Crystal	Symmetry	Case	Theory	Remark	Result
m-hafnium dioxide	-	Y_{Hf}-Al_{Hf}, charge -1, spin 1/2, about C1 symmetry, nucleus: O with 3 Hf at 2.10 to 2.15 Å and 1 O at 2.17 Å, 2.17 Å from the atom with the most spin	r2SCAN on HSE06 geometries	this charge is never the stable one; in a test radical the isotropic part was over 25% off the all-electron value	¹⁷O Fermi contact term -89.6 MHz; electron–nuclear dipolar coupling constant T for ¹⁷O (A∥ = A_iso + 2T) -69.9 MHz
amorphous Al2O3 with 7.2 × 10¹⁴ F atoms/cm²	-	etch step *AlF2 + *O + HF(g) + H2O(g) → *AlF2-F + *O-H + H2O(g), where F is shared with Al (HF splitting its H-F bond over AlF2 and O, with H2O as the proton's relay), Al site, starting bond distances to F/F/O/O = 1.65/1.72/1.79/1.82 Å, 1.11 nm² cell	r2SCAN+rVV10	not checked against measurements; a better way to the gas may need less; a higher saddle may lie on the way; one patch of a glass that a learned potential made; one site of one small amorphous model; other bonds change too; the barrier may be largely the molecule's release from another site; the molecule first splits at other atoms; the saddle covers only a later part of the step; the surface is metastable, as it has a lower form	ΔE_overall (maximum of later-state minus earlier-state energy, incl. desorption) 1.62 eV
aqueous H2O2 oxidation, with HF participating, of the Ge–Si bond in a cluster mimicking SiGe (Ge(SiH3)3-SiH3)	-	multi-step oxidation pathway, 3 extra explicit waters, 1 mol L⁻¹ pre-associated etchant	ωB97M-V/C-PCM//B3LYP-D4	this method missed its lab check	ΔGRC relative to isolated reactants (T = 25 °C) 32.5 kJ mol⁻¹; relative Gibbs energy of the intermediate (bond unbroken, 25 °C, separated reactants = 0) 119.8 kJ mol⁻¹; Gibbs energy of the second transition state relative to the separated reactants (Ge-O forms, Ge-Si breaks, O-O breaks and 2 H transfers, 25 °C) 131.6 kJ/mol; Gibbs free energy change from the separated reactants to the product complex at 25 °C -382.4 kJ mol⁻¹
ordered Hf0.5Zr0.5O2	Pc	W_{Hf}-Mg_{Hf}, polar orthorhombic phase, Hf and Zr in alternate (001) planes, charge +1, spin 1/2, about C1 symmetry, nucleus: Zr with 7 O at 2.02 to 2.28 Å, 2.28 Å from the atom with the most spin	PBEsol on HSE06 geometries	-	CQ(⁹¹Zr) -29.3 MHz; spin-up minus spin-down electron count in the atom's Voronoi cell -0.011 electrons
Ca-Si codoped zincblende Al0.75Sc0.25N with 4.17% and 4.17% of the cations replaced, respectively	-	unstressed, disorder represented by a single Al32Sc12Si2Ca2N48 quasirandom cell	r2SCAN+rVV10	-	cell volume normalized per cation site 23.02 Å3
gaseous AsMe2(NHtBu)⁺	-	doublet, cation of: (tert-butylamino)dimethylarsine	ωB97X-D3(BJ)	-	E_ZPE 5.841 eV
silicon carbodiimide nitride	Aea2	Fe_{i}	DD-RSH-CAM	a lower state may be missing; less sure for a partly filled d or f shell; a charge may not be stable; the carriers may be the host's own; this method missed its lab check	E(3+/2+) - E_VBM 0.01 eV; E_CBM - E(3+/2+) 7.45 eV; E(3-/4-) - E_VBM 7.17 eV; E_CBM - E(3-/4-) 0.29 eV
reaction Ni(CH2CHCH2)(Cp)* → Ni(CH2CHCH)(Cp)* + H* on Ni-terminated δ-Ni2Si(100) (axes b < a < c) precovered with 7.6 H per nm²	-	slab cell with a surface area of 1.05 nm²	r2SCAN+rVV10//rev-vdW-DF2	the same calculation in rev-vdW-DF2 missed its lab check on clean surfaces' barriers; the barrier may be too high, as the path starts above the reactants' lowest state; the layer rearranges into a higher form than its reference, and a lower one may exist	transition-state energy referenced to the vapour-phase reactant -1.25 eV
the reaction Al(CH3)2Cl2* + ZrCl3* → Zr(CH3)Cl3* + Al(CH3)Cl2* on Al-terminated D023-ZrAl3(110)	-	-	rev-vdW-DF2	this method puts whole depositions too far uphill	surface reaction energy ΔE, each adsorbate in its own cell -0.93 eV
pristine Mo(110)	-	band of the rock of CH3 bonded to Al and Mo (the lower in wavenumber of 2 such; one mode per cell) at the reacting site after the step AlHMe2 → AlMe2* + H*, 1.1 nm² per periodic cell	r2SCAN+rVV10	such values missed their lab check in r2SCAN+rVV10; the product may have lower forms	harmonic frequency 556 cm-1; harmonic vibrational frequency upon H-to-D isotopic substitution 415 cm-1
a-In–Ga–Zn–O with cation ratio In:Ga:Zn = 1:2:1	-	Ga atom (neighbours O at 1.81, 1.83 and 1.86 Å; H at 1.61 Å; nearest metal Ga at 2.82 Å; 1.61 Å from the defect) at an O vacancy holding two H (charge 0; as two H on metals; the missing O was bonded to 2 Ga and 1 Zn; nearest metals Zn at 1.7 Å, Ga at 1.9 Å, Ga at 2.1 Å, Ga at 3.1 Å and Zn at 3.3 Å)	DFT-r2SCAN	such values missed their lab check; a learned potential made the glass	⁷¹Ga C_Q -9.7 MHz; quadrupolar asymmetry 0.25
SrZrO3 perovskite (1 W_Zr + 1 Sr vacancy per 8 f.u.)	-	stress-free P1 cell, most stable ordering found, pseudocubic frame with a ≤ b ≤ c, single-domain state at 0 K, strain held fixed	DFT-PBEsol	the same calculation in r2SCAN+rVV10 missed its lab check; the cell is polar, so this may be a frozen ferroelectric's response	minimum eigenvalue of the total (electronic + ionic) dielectric tensor 35.3; second-largest principal static dielectric constant 48.8; largest principal zero-frequency dielectric constant 58.7
4H-SiC(000-1) with one H on each top C atom	-	etch step (*Si)3CH + O(g) → (*Si)3C• + OH(g) (O• taking H), 0.98 nm² slab cell	rev-vdW-DF2//r2SCAN+rVV10	not checked against measurements; its electronic state is in doubt; on the hexagonally stacked one of this polytype's two terraces	reaction energy with products still adsorbed, relative to the separated reactants -0.99 eV; desorption energy of the volatile product 0.65 eV
reaction iPr-amd* → CH3CH(CH3)NCCH3* + CH3CH(CH3)N* on Co/Si-terminated CoSi2(110)	-	iPr-amd: N,N'-diisopropylacetamidinate	harmonic transition-state theory on optB88-vdW//rev-vdW-DF2	the same calculation in rev-vdW-DF2 missed its lab check on barriers	log10 k_fwd (s⁻¹) at 200 °C 5.7; log10 k_fwd (s⁻¹) at 300 °C 6.9; log10 k_fwd (s⁻¹) at 400 °C 7.7; log10 of the reverse reaction rate per site in s⁻¹ at unit coverages and 300 °C -4.4
clean GaP(110) slab	-	reaction GaCl3(g) → GaCl2* + Cl* (dissociative adsorption; GaCl2 goes to the P atom and Cl to the Ga atom) at two bonded surface atoms (bare Ga and bare P), A_cell = 1.25 nm²	r2SCAN+rVV10	its k-points omit Γ, so the gap may be too wide	pre-reaction HOMO level of the slab relative to E_vac -5.79 eV; position of the initial slab's lowest empty electronic state relative to E_vac -3.92 eV
magnesia	Fm-3m	F_{O}-B_{Mg}, charge -1, C1 but nearly Cs symmetry, local vibrational mode: the only one, mainly a stretch of O-B	DFT-r2SCAN	its lab check passed, but had no case like this	¹¹B→¹⁰B isotope shift of the harmonic frequency for the defect's B atom 25.5 cm-1; harmonic wavenumber shift Δν for ¹⁸O-for-¹⁶O substitution at one oxygen atom 1.42 Å from the defect's boron -26.6 cm-1